Relaxed structures from a DFT study of an N vacancy near the interface of Si3N4 on the polar faces of Al0.25Ga0.75N

They can include metastable forms and reference structures, such as a clean host or a free molecule. Learned potentials proposed many of the starting structures, and made any amorphous part.

A reaction's end (Al20Ga55H23N145Si50, charge +1), relaxed in r2SCAN:
293
Lattice="11.4786 0 0 -0.4415 11.4701 0 -0.3003 -0.2072 23.7841" pbc="T T T"
H 7.307 10.339 0.02
N 10.203 1.206 0.486
N 0.056 6.638 0.536
N 9.187 4.413 0.688
N 7 1.989 0.787
N 3.838 2.719 0.835
N 0.753 3.532 0.845
N 6.109 5.028 0.764
N 2.146 8.929 0.792
N 10.57 9.687 0.82
N 4.314 11.096 0.775
N 3.138 5.792 0.905
N 8.317 7.375 0.925
N 5.259 8.051 0.891
N 1.639 0.43 0.962
N 7.482 10.433 1.01
Ga 8.752 2.5 1.237
Ga 1.848 7.067 1.27
Ga 10.151 7.863 1.31
Al 9.26 10.977 1.318
Ga 6.545 0.285 1.413
Ga 3.368 0.902 1.433
Al 0.406 1.691 1.359
Ga 5.693 3.194 1.388
Ga 2.586 4.101 1.44
Ga 10.96 4.882 1.393
Ga 7.845 5.574 1.441
Al 4.79 6.273 1.422
Al 0.848 10.196 1.398
Ga 6.998 8.643 1.529
Ga 3.922 9.345 1.47
N 9.24 10.934 3.244
N 0.358 1.773 3.283
N 8.799 2.52 3.254
N 10.981 4.88 3.336
N 4.852 6.336 3.349
N 1.831 7.153 3.26
N 10.126 7.835 3.304
N 0.862 10.08 3.317
N 6.539 0.213 3.365
N 3.491 0.963 3.384
N 5.661 3.324 3.352
N 2.575 4.069 3.397
N 7.836 5.547 3.369
N 6.963 8.618 3.441
N 3.924 9.342 3.397
Ga 0.084 6.657 3.818
Ga 1.684 0.454 3.907
Ga 10.099 1.244 3.944
Ga 6.997 2.018 3.921
Ga 9.201 4.288 3.949
Al 3.08 5.837 3.874
Ga 10.555 9.644 3.932
Ga 3.901 2.761 3.982
Ga 0.808 3.535 3.97
Al 6.095 5.055 3.963
Ga 8.331 7.34 3.969
Al 5.227 8.087 3.993
Al 2.172 8.886 3.951
Ga 7.458 10.438 3.965
Ga 4.355 11.16 4.022
H 0.566 6.767 5.431
N 3.036 5.834 5.815
N 1.669 0.457 5.889
N 10.087 1.209 5.901
N 6.953 1.944 5.896
N 3.863 2.754 5.927
N 0.732 3.591 5.935
N 9.179 4.24 5.9
N 6.094 5.027 5.851
N 8.242 7.357 5.906
N 5.164 8.134 5.878
N 2.191 8.898 5.863
N 10.528 9.579 5.895
N 7.412 10.455 5.923
N 4.362 11.145 5.978
Al 6.531 0.211 6.536
Ga 8.71 2.445 6.523
Ga 5.642 3.249 6.535
Ga 2.551 4.06 6.529
Ga 7.84 5.54 6.507
Ga 4.8 6.314 6.514
H 10.575 6.347 6.492
Al 1.913 7.16 6.458
Ga 6.922 8.658 6.51
Al 3.904 9.398 6.519
Ga 3.435 0.964 6.563
Ga 0.37 1.729 6.569
Al 10.833 4.64 6.641
Ga 9.917 7.908 6.639
Ga 0.818 10.137 6.556
Ga 9.198 10.902 6.555
N 1.674 7.081 8.312
N 6.515 0.205 8.439
N 7.801 5.545 8.441
N 3.894 9.32 8.406
N 3.401 0.994 8.524
N 0.397 1.69 8.534
N 8.73 2.487 8.463
N 5.608 3.276 8.492
N 2.586 3.999 8.485
N 10.962 4.747 8.485
N 4.801 6.311 8.472
N 10.06 7.922 8.538
N 6.916 8.621 8.453
N 0.822 10.181 8.521
N 9.193 10.907 8.501
Ga -0.079 6.588 9.03
Al 5.194 8.086 9.04
Ga 10.065 1.228 9.128
Ga 6.951 1.986 9.108
Al 3.878 2.747 9.11
Ga 9.145 4.29 9.076
Al 6.077 5.022 9.064
Ga 2.994 5.802 9.088
Ga 8.26 7.346 9.059
Ga 2.125 8.853 9.112
Ga 7.406 10.403 9.101
Ga 4.287 11.128 9.076
Al 1.7 0.443 9.177
Ga 0.835 3.489 9.175
Ga 10.539 9.705 9.23
N -0.037 6.631 10.945
N 5.187 8.081 10.92
N 3.879 2.756 11.005
N 9.162 4.304 10.981
N 6.1 4.992 10.952
N 2.937 5.836 11.028
N 8.312 7.368 10.951
N 4.24 11.04 11.011
N 1.662 0.441 11.094
N 10.046 1.288 11.066
N 7.015 1.973 11.072
N 2.155 8.792 11.071
N 7.41 10.405 11.057
N 0.799 3.48 11.158
N 10.536 9.75 11.23
Ga 10.944 4.856 11.543
Ga 6.44 0.16 11.604
Al 8.761 2.566 11.604
Ga 5.643 3.218 11.646
Ga 7.825 5.61 11.617
Ga 4.757 6.268 11.566
Ga 10.075 7.891 11.614
Ga 6.956 8.594 11.583
Al 3.904 9.259 11.616
Ga 3.448 0.959 11.723
Al 0.33 1.688 11.676
Al 1.646 7.062 11.684
Ga 2.587 4.048 11.798
Ga 9.107 11.02 11.787
Ga 0.924 10.108 11.886
H 0.205 1.473 13.249
H 3.661 1.107 13.293
N 6.079 0.013 13.434
N 8.925 2.938 13.403
N 10.775 5.196 13.462
N 8.052 5.763 13.522
N 4.989 6.109 13.457
N 9.974 7.809 13.502
N 6.962 8.28 13.462
N 1.377 7.146 13.551
N 4.04 8.69 13.559
N 5.563 3.136 13.734
N 2.942 4.275 13.662
N 9.011 -0.012 13.813
N 1.558 9.825 13.816
H 6.538 3.389 13.943
H -0.034 4.528 13.883
Si 9.13 4.559 13.954
Si 8.378 7.411 14.022
H 4.24 9.625 13.956
Si -0.23 6.836 14.127
Si 5.471 7.616 14.054
Si 4.544 4.654 14.222
H 0.435 2.642 14.306
Si 2.367 8.337 14.325
H 9.31 10.963 14.369
Si 5.605 1.344 14.473
Si 6.944 11.176 14.495
Si 8.831 1.716 14.585
N 0.541 3.387 15.007
Si 2.162 3.896 15.127
Si 0.884 10.603 15.113
N 7.254 1.378 15.162
N 1.517 0.804 15.382
N 10.659 10.647 15.537
N 9.193 4.315 15.62
N 3.363 2.738 15.713
N 8.453 7.856 15.723
N 4.65 0.465 15.78
N 10.088 1.833 15.781
N 5.675 7.651 15.763
N 6.575 10.171 15.796
N -0.394 6.79 15.876
Si 10.61 3.455 16.04
N 4.701 4.836 15.95
N 2.795 8.043 16.011
Si -0.107 0.805 16.145
Si 3.014 1.177 16.15
H 9.033 5.108 16.228
N 1.941 5.253 16.249
Si 7.023 8.584 16.305
Si 4.532 3.345 16.847
Si 9.795 7.583 16.758
Si 4.358 7.927 16.756
N 1.274 10.019 16.752
Si 5.258 10.861 16.788
H 6.423 2.072 16.936
Si 0.493 5.751 17.012
Si 3.433 5.394 17.059
Si -0.377 10.195 17.157
N 4.233 9.574 17.392
N 11.071 4.208 17.478
Si 2.497 9.165 17.458
N 5.692 2.368 17.589
H 6.803 6.043 17.701
N 2.584 1.352 17.797
N 10.29 8.914 17.802
N -0.151 0.312 17.869
N 9.392 6.432 17.95
N 6.848 0.118 18.037
N 4.043 6.701 17.959
N 7.075 8.764 18.016
N 3.485 4.005 18.06
H 2.021 0.618 18.2
N 0.601 6.746 18.448
H 8.746 2.137 18.506
Si 7.921 5.989 18.656
Si 7.367 10.358 18.742
Si 2.661 2.734 18.798
Si 10.059 3.884 18.916
Si 5.915 1.275 19.014
N 9.639 2.204 18.99
N 8.352 4.425 19.202
Si 10.562 6.511 19.231
N 2.1 8.85 19.196
Si 10.356 0.682 19.283
N 8.972 10.669 19.371
Si 10.106 9.295 19.505
Si 6.495 8.122 19.579
Si 4.268 6.277 19.681
N 4.974 -0.062 19.816
N 1.288 3.027 19.83
Si 1.602 7.268 19.797
N 10.924 4.979 19.942
N 3.8 2.308 19.989
N 5.423 4.904 20.025
N 2.559 5.858 20.136
N 7.493 6.861 20.111
N 4.887 7.923 20.133
N 6.395 2.474 20.238
N 9.896 7.77 20.18
N 6.635 9.752 20.181
Si 7.109 4.04 20.297
N 2.136 0.319 20.372
Si 1.712 10.064 20.441
Si 1.123 4.655 20.472
N -0.033 9.887 20.463
Si 4.891 3.372 20.613
Si 3.768 0.746 20.652
Si 4.777 9.735 20.662
Si 1.122 1.597 20.914
N 10.983 0.935 21.006
H -0.393 10.701 20.978
Si 8.689 7.375 21.328
N 0.703 7.371 21.42
H 0.163 8.237 21.379
N 3.134 9.878 21.539
Si 7.258 10.093 21.776
N 8.367 0.282 22.024
N 7.352 4.317 22.039
N 0.773 4.831 22.189
N 9.544 6.032 22.226
N 8.203 8.745 22.191
H 7.56 0.833 22.34
N 4.069 0.947 22.332
N 4.511 3.651 22.273
N 5.53 10.148 22.269
Si 9.806 1.257 22.371
N 1.664 2.297 22.404
N 10.107 3.037 22.387
H 5.479 6.146 22.398
Si -0.167 6.243 22.49
Si 8.96 4.406 22.689
Si 5.771 4.753 22.791
Si 4.051 10.836 22.807
Si 3.423 2.419 22.895
Si 0.369 3.352 22.899
H 1.93 8.753 23.555
H 10.207 9.457 23.579
H 7.961 7.328 23.696
H 4.994 7.909 23.655

A reaction's end (Al20Ga55H23N145Si50, charge +1), relaxed in r2SCAN:
293
Lattice="11.4786 0 0 -0.4415 11.4701 0 -0.3003 -0.2072 23.7841" pbc="T T T"
H 7.249 10.293 0.022
N 10.185 1.184 0.468
N 0.027 6.609 0.54
N 9.143 4.386 0.66
N 6.968 1.967 0.778
N 3.818 2.708 0.833
N 0.749 3.494 0.818
N 6.074 5.022 0.768
N 2.115 8.88 0.848
N 10.554 9.663 0.826
N 4.291 11.067 0.778
N 1.631 0.397 0.941
N 8.297 7.361 0.927
N 5.238 8.031 0.919
N 3.086 5.799 0.976
N 7.454 10.408 1.005
Ga 8.723 2.473 1.218
Al 0.394 1.656 1.334
Ga 10.925 4.821 1.331
Ga 10.132 7.84 1.32
Al 9.236 10.954 1.301
Ga 6.521 0.264 1.414
Ga 3.352 0.885 1.428
Ga 5.673 3.182 1.389
Ga 7.821 5.561 1.434
Ga 1.772 7.036 1.36
Al 0.832 10.174 1.41
Ga 2.564 4.081 1.451
Al 4.754 6.261 1.457
Ga 3.895 9.321 1.492
Ga 6.98 8.622 1.55
N 8.767 2.485 3.234
N 10.928 4.755 3.225
N 9.218 10.918 3.225
N 0.346 1.724 3.255
N 10.11 7.816 3.315
N 0.855 10.064 3.325
N 6.516 0.191 3.365
N 3.484 0.951 3.38
N 5.65 3.319 3.354
N 2.559 4.052 3.408
N 7.814 5.543 3.367
N 4.805 6.324 3.387
N 1.697 7.096 3.41
N 3.888 9.308 3.421
N 6.95 8.598 3.464
Ga -0.066 6.497 3.844
Ga 1.681 0.436 3.91
Ga 10.083 1.228 3.926
Ga 6.977 2 3.917
Ga 0.795 3.478 3.932
Ga 9.168 4.251 3.913
Al 3.023 5.822 3.929
Ga 10.544 9.649 3.927
Ga 3.894 2.751 3.984
Al 6.075 5.053 3.972
Ga 8.334 7.33 3.982
Al 5.212 8.074 4.017
Al 2.13 8.858 4
Ga 7.448 10.429 3.966
Ga 4.335 11.14 4.028
H -0.207 5.895 5.427
N 1.707 0.466 5.886
N 10.085 1.253 5.885
N 6.964 1.958 5.894
N 3.888 2.775 5.929
N 0.787 3.487 5.897
N 9.196 4.263 5.872
N 6.102 5.061 5.861
N 2.948 5.879 5.868
N 8.404 7.366 5.928
N 5.204 8.137 5.901
N 2.215 8.925 5.9
N 10.531 9.75 5.877
N 7.418 10.462 5.923
N 4.377 11.157 5.981
H 0.143 7.439 6.415
Al 6.543 0.224 6.536
Ga 8.719 2.478 6.514
Ga 5.662 3.27 6.537
Ga 2.556 4.06 6.531
Al 10.915 4.588 6.492
Ga 7.875 5.566 6.505
Ga 4.778 6.33 6.53
Ga 6.987 8.653 6.516
Al 3.936 9.413 6.535
Ga 3.458 0.984 6.566
Ga 0.387 1.7 6.561
Al 1.866 7.241 6.593
Ga 10.07 8.07 6.635
Ga 0.843 10.177 6.564
Ga 9.187 10.97 6.552
N 10.99 4.829 8.349
N 6.539 0.229 8.439
N 7.824 5.569 8.434
N 1.75 7.118 8.432
N 3.927 9.347 8.421
N 3.421 1.015 8.527
N 0.412 1.714 8.529
N 8.755 2.519 8.452
N 5.629 3.296 8.492
N 2.608 4.021 8.485
N 4.827 6.327 8.483
N 10.085 7.95 8.535
N 6.945 8.637 8.454
N 0.845 10.207 8.534
N 9.208 10.935 8.502
Ga 9.192 4.33 9.03
Ga -0.039 6.632 9.028
Ga 8.295 7.369 9.049
Al 5.221 8.105 9.046
Ga 10.081 1.254 9.125
Ga 6.976 2.011 9.104
Al 3.898 2.767 9.112
Ga 0.844 3.532 9.133
Al 6.105 5.04 9.062
Ga 3.034 5.815 9.123
Ga 7.426 10.423 9.101
Ga 4.313 11.154 9.081
Al 1.72 0.472 9.183
Ga 2.164 8.898 9.156
Ga 10.56 9.738 9.24
N 9.199 4.324 10.945
N -0.018 6.65 10.945
N 8.336 7.389 10.945
N 5.208 8.098 10.928
N 3.9 2.775 11.007
N 6.128 5.009 10.95
N 4.261 11.062 11.014
N 1.684 0.465 11.1
N 10.065 1.306 11.062
N 7.038 1.993 11.068
N 0.813 3.51 11.121
N 2.967 5.849 11.055
N 2.18 8.822 11.103
N 7.43 10.421 11.057
N 10.557 9.772 11.237
Ga 10.966 4.878 11.541
Ga 6.463 0.18 11.603
Al 8.785 2.591 11.586
Ga 5.666 3.238 11.646
Ga 7.857 5.627 11.599
Ga 4.786 6.282 11.575
Ga 10.096 7.91 11.616
Ga 6.978 8.608 11.584
Al 3.932 9.282 11.633
Ga 3.472 0.98 11.725
Al 0.349 1.719 11.659
Al 1.668 7.08 11.688
Ga 2.603 4.064 11.797
Ga 9.123 11.04 11.787
Ga 0.945 10.133 11.901
H 0.231 1.526 13.235
H 3.699 1.129 13.297
N 6.091 0.015 13.43
N 8.938 2.952 13.39
N 10.79 5.205 13.459
N 8.071 5.774 13.507
N 5.006 6.113 13.465
N 9.989 7.82 13.504
N 6.975 8.287 13.463
N 1.389 7.156 13.554
N 4.056 8.699 13.57
N 5.573 3.146 13.733
N 2.948 4.28 13.665
N 9.021 0 13.809
N 1.572 9.836 13.826
H -0.02 4.537 13.882
Si 9.144 4.57 13.947
H 6.545 3.398 13.951
Si 8.392 7.42 14.018
H 4.257 9.63 13.974
Si -0.217 6.845 14.128
Si 5.485 7.622 14.058
Si 4.551 4.659 14.223
H 0.44 2.652 14.3
Si 2.379 8.345 14.328
H 9.319 10.976 14.367
Si 5.606 1.348 14.463
Si 6.954 11.185 14.495
Si 8.836 1.728 14.573
N 0.546 3.393 15.007
Si 2.168 3.899 15.128
Si 0.889 10.606 15.12
N 7.26 1.388 15.154
N 1.517 0.808 15.38
N 10.662 10.647 15.537
N 9.197 4.32 15.612
N 3.367 2.738 15.711
N 8.46 7.859 15.722
N 4.654 0.464 15.774
N 10.092 1.838 15.772
N 5.683 7.654 15.767
N 6.582 10.177 15.794
N -0.388 6.791 15.876
Si 10.613 3.458 16.035
N 4.705 4.836 15.953
N 2.8 8.045 16.014
Si -0.107 0.808 16.143
Si 3.017 1.177 16.146
H 9.034 5.11 16.222
N 1.944 5.254 16.252
Si 7.03 8.589 16.304
Si 4.534 3.344 16.846
Si 9.799 7.583 16.758
Si 4.364 7.928 16.758
N 1.276 10.022 16.757
Si 5.261 10.863 16.786
H 6.425 2.07 16.937
Si 0.494 5.749 17.012
Si 3.437 5.393 17.061
Si -0.376 10.196 17.158
N 4.236 9.575 17.393
N 11.069 4.207 17.476
Si 2.5 9.164 17.46
N 5.693 2.366 17.589
H 6.801 6.043 17.695
N 2.591 1.347 17.793
N 10.293 8.913 17.802
N -0.154 0.314 17.867
N 9.39 6.43 17.946
N 6.848 0.117 18.039
N 4.046 6.7 17.959
N 7.076 8.764 18.016
N 3.486 4.002 18.06
H 2.037 0.608 18.198
N 0.597 6.742 18.45
H 8.736 2.135 18.503
Si 7.918 5.988 18.65
Si 7.365 10.355 18.744
Si 2.661 2.729 18.794
Si 10.051 3.881 18.912
Si 5.911 1.271 19.015
N 9.63 2.201 18.984
N 8.343 4.423 19.198
Si 10.557 6.507 19.23
N 2.099 8.843 19.196
Si 10.349 0.679 19.277
N 8.97 10.665 19.368
Si 10.103 9.291 19.505
Si 6.491 8.119 19.577
Si 4.264 6.274 19.68
N 4.972 -0.068 19.818
N 1.282 3.02 19.818
Si 1.597 7.262 19.798
N 10.918 4.973 19.94
N 3.792 2.301 19.991
N 5.412 4.9 20.024
N 2.555 5.853 20.134
N 7.488 6.856 20.106
N 4.884 7.919 20.132
N 6.386 2.473 20.237
N 9.891 7.765 20.179
N 6.631 9.747 20.181
Si 7.093 4.043 20.289
N 2.134 0.309 20.362
Si 1.708 10.055 20.44
Si 1.117 4.647 20.465
N -0.036 9.879 20.464
Si 4.88 3.367 20.615
Si 3.765 0.737 20.653
Si 4.773 9.729 20.662
Si 1.119 1.586 20.899
N 10.978 0.928 20.996
H -0.395 10.695 20.977
Si 8.682 7.368 21.326
N 0.697 7.363 21.424
H 0.156 8.228 21.383
N 3.128 9.867 21.537
Si 7.25 10.085 21.778
N 8.355 0.275 22.01
N 7.33 4.319 22.029
N 0.769 4.819 22.183
N 9.534 6.02 22.22
N 8.196 8.737 22.191
H 7.546 0.828 22.318
N 4.063 0.933 22.335
N 4.493 3.645 22.273
N 5.522 10.138 22.271
Si 9.795 1.246 22.359
N 1.661 2.282 22.386
N 10.096 3.027 22.372
H 5.457 6.143 22.4
Si -0.174 6.23 22.489
Si 8.938 4.394 22.671
Si 5.749 4.75 22.792
Si 4.038 10.818 22.809
Si 3.411 2.405 22.892
Si 0.365 3.333 22.879
H 1.889 8.653 23.61
H 10.202 9.429 23.584
H 7.942 7.327 23.7
H 4.974 7.881 23.681

A reaction's end (Al20Ga55H23N145Si50, charge +1), relaxed in r2SCAN:
293
Lattice="11.4786 0 0 -0.4415 11.4701 0 -0.3003 -0.2072 23.7841" pbc="T T T"
H 7.245 10.339 0.009
N 10.185 1.216 0.469
N 0.025 6.645 0.528
N 9.16 4.415 0.672
N 6.977 1.992 0.782
N 3.818 2.728 0.833
N 0.736 3.533 0.837
N 6.073 5.036 0.761
N 2.116 8.917 0.823
N 10.553 9.711 0.78
N 4.295 11.091 0.773
N 1.626 0.432 0.946
N 8.265 7.376 0.88
N 5.225 8.052 0.898
N 3.086 5.815 0.978
N 7.454 10.435 0.993
Ga 8.731 2.503 1.225
Ga 10.095 7.891 1.231
Al 0.389 1.688 1.343
Ga 1.78 7.072 1.329
Al 9.233 10.986 1.29
Ga 6.524 0.289 1.413
Ga 3.353 0.905 1.427
Ga 5.674 3.2 1.387
Ga 10.93 4.878 1.371
Ga 7.818 5.579 1.426
Al 4.758 6.281 1.442
Al 0.827 10.203 1.394
Ga 2.561 4.099 1.455
Ga 6.968 8.647 1.523
Ga 3.893 9.345 1.484
N 8.781 2.521 3.244
N 10.038 7.903 3.211
N 9.214 10.952 3.213
N 0.343 1.761 3.265
N 10.939 4.872 3.301
N 0.85 10.085 3.309
N 6.52 0.214 3.362
N 3.483 0.964 3.378
N 5.649 3.329 3.351
N 2.557 4.066 3.415
N 7.813 5.555 3.353
N 4.819 6.34 3.369
N 1.714 7.141 3.366
N 6.933 8.625 3.433
N 3.889 9.329 3.413
Ga -0.098 6.694 3.782
Ga 1.679 0.453 3.905
Ga 10.082 1.245 3.935
Ga 6.986 2.019 3.916
Ga 9.177 4.29 3.926
Al 3.044 5.843 3.901
Ga 10.532 9.68 3.913
Ga 3.895 2.759 3.985
Ga 0.785 3.509 3.955
Al 6.08 5.061 3.964
Ga 8.303 7.353 3.96
Al 5.212 8.091 4.007
Al 2.133 8.884 3.98
Ga 7.447 10.442 3.955
Ga 4.34 11.156 4.023
H 1.15 5.388 5.043
H 0.633 5.852 5.382
N 6.12 5.035 5.85
N 1.704 0.443 5.882
N 10.094 1.205 5.891
N 6.978 1.951 5.89
N 3.894 2.752 5.929
N 0.769 3.484 5.942
N 9.23 4.269 5.884
N 3.038 5.856 5.865
N 8.357 7.351 5.892
N 5.209 8.134 5.889
N 2.198 8.883 5.887
N 10.544 9.632 5.862
N 7.426 10.452 5.908
N 4.378 11.142 5.975
Al 6.554 0.208 6.528
Ga 8.738 2.45 6.514
Ga 5.672 3.255 6.535
Ga 2.582 4.035 6.546
Ga 7.88 5.562 6.492
Ga 4.828 6.322 6.526
Ga 10.224 7.771 6.451
Ga 7.007 8.64 6.5
Al 3.937 9.393 6.525
Ga 0.824 10.14 6.548
Ga 9.214 10.882 6.54
Ga 3.457 0.961 6.566
Ga 0.386 1.674 6.572
Al 10.901 4.573 6.607
Al 1.926 7.188 6.566
N 6.545 0.208 8.43
N 10.998 4.769 8.434
N 7.835 5.545 8.424
N 1.741 7.088 8.392
N 10.126 7.892 8.431
N 6.958 8.617 8.44
N 3.932 9.322 8.41
N 3.427 0.993 8.525
N 0.422 1.682 8.537
N 8.764 2.49 8.451
N 5.638 3.277 8.49
N 2.618 3.997 8.494
N 4.841 6.31 8.479
N 0.855 10.181 8.516
N 9.22 10.899 8.488
Ga -0.04 6.601 9.024
Ga 8.335 7.355 8.998
Al 5.237 8.086 9.035
Ga 10.09 1.216 9.12
Ga 6.983 1.987 9.101
Al 3.911 2.743 9.114
Ga 9.18 4.297 9.052
Al 6.118 5.024 9.058
Ga 3.045 5.795 9.112
Ga 2.167 8.873 9.136
Ga 7.436 10.399 9.087
Ga 4.32 11.131 9.074
Al 1.726 0.439 9.18
Ga 0.863 3.487 9.163
Ga 10.565 9.673 9.179
N 6.138 4.993 10.946
N -0.005 6.629 10.94
N 8.356 7.373 10.909
N 5.219 8.081 10.916
N 3.911 2.756 11.008
N 9.201 4.303 10.958
N 2.975 5.832 11.044
N 7.437 10.404 11.044
N 4.27 11.042 11.008
N 1.692 0.442 11.096
N 10.073 1.285 11.058
N 7.046 1.974 11.065
N 0.826 3.482 11.143
N 2.189 8.798 11.085
N 10.566 9.743 11.199
Ga 10.975 4.858 11.537
Ga 6.472 0.16 11.598
Al 8.792 2.568 11.59
Ga 5.678 3.222 11.644
Ga 7.868 5.619 11.588
Ga 4.796 6.267 11.565
Ga 10.107 7.892 11.602
Ga 6.995 8.588 11.562
Al 3.94 9.262 11.618
Ga 3.48 0.958 11.722
Al 0.356 1.69 11.666
Al 1.678 7.061 11.682
Ga 2.615 4.046 11.798
Ga 9.137 11.013 11.765
Ga 0.947 10.107 11.88
H 0.23 1.489 13.24
H 3.699 1.111 13.294
N 6.098 0.011 13.426
N 8.948 2.942 13.389
N 6.985 8.279 13.446
N 10.799 5.198 13.455
N 8.08 5.769 13.498
N 5.015 6.107 13.457
N 1.398 7.148 13.547
N 9.998 7.814 13.492
N 4.063 8.692 13.557
N 5.582 3.14 13.731
N 2.958 4.276 13.662
N 9.029 -0.009 13.803
N 1.575 9.827 13.814
H 6.555 3.392 13.948
H -0.012 4.531 13.88
Si 9.151 4.563 13.94
Si 8.4 7.415 14.008
Si 5.495 7.617 14.046
H 4.265 9.625 13.956
Si -0.209 6.84 14.119
Si 4.561 4.656 14.219
H 0.449 2.646 14.301
Si 2.386 8.34 14.319
H 9.328 10.967 14.358
Si 5.619 1.344 14.461
Si 6.963 11.18 14.487
Si 8.847 1.718 14.57
N 0.554 3.389 15.004
Si 2.176 3.898 15.125
Si 0.899 10.604 15.108
N 7.27 1.382 15.151
N 1.53 0.806 15.375
N 10.673 10.649 15.53
N 9.205 4.319 15.606
N 3.375 2.74 15.71
N 8.468 7.859 15.712
N 4.664 0.466 15.772
N 10.101 1.836 15.771
N 5.692 7.655 15.756
N 6.591 10.176 15.79
N 4.713 4.839 15.949
N -0.381 6.793 15.869
Si 10.62 3.457 16.032
N 2.809 8.046 16.006
Si -0.095 0.808 16.137
Si 3.027 1.179 16.144
H 9.044 5.112 16.213
N 1.952 5.255 16.246
Si 7.038 8.588 16.298
Si 9.807 7.585 16.749
Si 4.373 7.93 16.749
N 1.285 10.021 16.748
Si 4.542 3.348 16.844
Si 5.27 10.864 16.78
H 6.431 2.073 16.933
Si 0.502 5.752 17.006
Si 3.444 5.397 17.055
Si -0.366 10.197 17.15
N 4.246 9.576 17.387
N 11.076 4.211 17.472
Si 2.51 9.167 17.453
N 5.701 2.371 17.586
H 6.809 6.045 17.69
N 2.595 1.353 17.791
N 10.299 8.917 17.793
N -0.144 0.315 17.862
N 9.397 6.434 17.94
N 6.853 0.122 18.034
N 4.054 6.705 17.954
N 7.083 8.767 18.01
N 3.493 4.008 18.057
H 2.033 0.617 18.193
N 0.606 6.748 18.442
H 8.749 2.14 18.489
Si 7.926 5.993 18.646
Si 7.371 10.361 18.736
Si 2.666 2.736 18.791
Si 10.06 3.888 18.909
Si 5.918 1.278 19.012
N 9.64 2.207 18.977
N 8.352 4.43 19.198
Si 10.566 6.514 19.223
N 2.106 8.853 19.191
Si 10.358 0.685 19.271
N 8.976 10.672 19.362
Si 10.109 9.298 19.495
Si 6.496 8.127 19.572
Si 4.271 6.282 19.676
N 4.976 -0.058 19.814
N 1.29 3.03 19.821
Si 1.605 7.272 19.791
N 10.927 4.981 19.936
N 3.798 2.311 19.987
N 5.421 4.908 20.022
N 2.562 5.863 20.131
N 7.494 6.864 20.1
N 4.889 7.927 20.129
N 6.393 2.481 20.236
N 9.899 7.772 20.17
N 6.635 9.756 20.174
Si 7.103 4.05 20.29
N 2.136 0.322 20.367
Si 1.714 10.067 20.435
Si 1.124 4.658 20.464
N -0.031 9.89 20.456
Si 4.887 3.375 20.611
Si 3.769 0.749 20.65
Si 4.778 9.74 20.657
Si 1.121 1.6 20.905
N 10.981 0.941 20.996
H -0.392 10.705 20.969
Si 8.69 7.379 21.315
N 0.704 7.375 21.415
H 0.164 8.241 21.372
N 3.133 9.881 21.534
Si 7.258 10.097 21.769
N 8.361 0.288 22.009
N 7.338 4.329 22.033
N 0.774 4.835 22.184
N 9.54 6.035 22.213
N 8.205 8.75 22.177
H 7.553 0.837 22.325
N 4.064 0.95 22.333
N 4.497 3.657 22.268
N 5.528 10.153 22.265
Si 9.799 1.266 22.357
N 1.656 2.3 22.397
N 10.099 3.045 22.374
H 5.462 6.155 22.392
Si -0.17 6.246 22.48
Si 8.947 4.412 22.676
Si 5.753 4.762 22.786
Si 4.044 10.835 22.804
Si 3.412 2.422 22.891
Si 0.361 3.356 22.889
H 10.215 9.512 23.539
H 1.898 8.701 23.585
H 7.877 7.323 23.653
H 4.953 7.903 23.661
